formula	space group	case	theory	remark	result
tetragonal Ba4Mg4Cu3Ag	No. 107	-	rVV10	doubtful: it includes the strain energy of another functional's geometry	enthalpy of mixing ΔH_mix from the P4/nmm end members BaMgCu and BaMgAg 3.743 meV atom⁻¹
rhombohedral BaPd2Ga	No. 166	-	HSEsol	-	computed band gap Eg 0.00 eV
Sn3SiCGe3	Amm2	-	DFT-PBEsol	-	compression modulus 63 GPa
trigonal ZrTi2S2Se4	No. 156	-	rVV10	-	compression modulus 37 GPa
hexagonal Y2Cu2Te	No. 187	-	DFT-PBEsol	-	atomic volume 22.4 Å3/atom
rhombohedral Ta2CoAl3	No. 166	-	DFT-r2SCAN	-	N(E) within ~0.2 eV of EF 0.752 states/eV per atom; orientationally averaged unscreened plasma frequency 3.385 eV; bare in-plane plasma frequency ωp,ab 3.291 eV; orientationally averaged ρλ figure of merit 14.23 10⁻¹⁶ Ω m²; bulk resistivity × MFP, basal plane 15.08 10⁻¹⁶ Ω m²; ρλ figure of merit for c-axis transport 12.80 10⁻¹⁶ Ω m²
trigonal SrMg2AsSb	No. 156	lattice fixed to that of CaMg2AsSb	r²SCANh	-	computed band gap Eg 1.70 eV
tetragonal Al2TeSe4	No. 87	-3% uniaxial deformation along [110], cell otherwise fixed	DFT-HSE06	-	computed band gap Eg 2.23 eV
tetragonal La2Ru4ZnSn3	No. 115	-	DFT-PBEsol	without LO-TO splitting	highest phonon wavenumber at q = 0 (without LO–TO splitting) 243 1/cm
monoclinic Ag2HgGeS3Te	No. 8	+3% biaxial strain parallel to (001), zero out-of-plane strain	DFT-r2SCAN	-	lowest ω_opt(Γ) (< 0 if imaginary) 17.76 1/cm
rhombohedral ordered Mg0.75Cd0.25Te0.25S0.75	No. 160	-	DFT-r2SCAN	-	average electron effective mass 0.27 m₀
orthorhombic TaVGa2	No. 38	ε_biax = +1.6% in the (001) plane	MS-PBEl	-	N(E) within ~0.2 eV of EF 0.345 states/eV per atom; average vF 3.347 10⁵ m/s; strain energy 7.489 meV atom⁻¹; mean in-plane normal stress in the tension-positive convention 4.409 GPa
hexagonal Sc2TaZn6	No. 191	-	optB88-vdW	-	atomic volume 16.6 Å3/atom
tetragonal Sr2AlNbO6	No. 123	-	SCAN+rVV10	-	formation energy from the elements -3.37 eV per atom
Rb2PdSSe	Imm2	-	r²SCAN+D3(BJ)-ATM	-	atomic volume 27.5 Å3/atom
AlPTeSe3	P1	-	DFT-PBEsol	-	compression modulus 21 GPa
tetragonal CdIn2SnN4	No. 121	lattice fixed to that of CdIn2GeN4	HSEsol	-	computed direct band gap 0.783 eV
GaNbO4	P2/c	-	vdW-DF2	without LO-TO splitting	highest phonon wavenumber at q = 0 (without LO–TO splitting) 760 1/cm
Zn2Cd2SeTe3	Amm2	-	MACE-MPA-0+D3(BJ) (machine-learned potential)	-	highest zone-center phonon frequency of the computed cell 183.8 1/cm
monoclinic Na2YAsO4	No. 10	-	WC	-	atomic volume 13.0 Å3/atom
orthorhombic Pb3CdTe4	No. 47	ε_biax = +1% in the (001) plane	PET-OMAD-S (machine-learned potential)	-	atomic volume 32.2 Å3/atom
orthorhombic Rb2IBrF2	No. 63	-	N12	-	atomic volume 28.8 Å3/atom
rhombohedral CuInGe2O6	No. 146	-	SG4	-	N(E) within ~0.4 eV of EF 0.679 states/eV per atom
Na2RuO2Cl4	I4/mmm	-	TASK	-	computed band gap Eg 1.95 eV
tetragonal Hf2Pd3Ag	No. 99	-	BEEF-vdW	-	N(E) within ~0.2 eV of EF 0.392 states/eV per atom; Hill shear modulus 56.19 GPa; E_VRH 148.7 GPa; elastic stiffness constant C11 185.3 GPa; elastic stiffness constant C12 134.6 GPa; elastic stiffness constant C13 99.66 GPa
Rb2LiIrI5Br	Cm	-	DFT-PBEsol	doubtful	direction-averaged hole mass mh (harmonic mean) 1.774 m₀
trigonal Sn2TiS2Se4	No. 164	ε_biax = +3% in the (0001) plane	MACE-MPA-0+D3(BJ) (machine-learned potential)	-	lowest ω_opt(Γ) (< 0 if imaginary) 15.85 1/cm
hexagonal CuCN	No. 183	-	optB88-vdW	doubtful: it relaxed to a cell whose proportions differ from the given one's by over 8%	lowest ω_opt(Γ) (< 0 if imaginary) 199.6 1/cm
InAl3P4	P3m1	-	DFT-PBEsol	-	total (electronic + ionic) dielectric constant 11.2
trigonal PbGe2Si5	No. 156	-	DFT-PBEsol	-	elastic stiffness constant C33 126.0 GPa; elastic stiffness constant C44 28.91 GPa; Hill-averaged Poisson ratio 0.309; speed of sound (longitudinal, polycrystalline) 5.025 km/s; aggregate shear-wave velocity VS 2.643 km/s; ΘD (elastic) 311.1 K
cubic RuZnGaAl	No. 216	-	optB88-vdW	-	formation energy from the elements -0.05 eV per atom
monoclinic K2YScTe4	No. 10	-	DFT-r2SCAN	-	computed band gap Eg 1.34 eV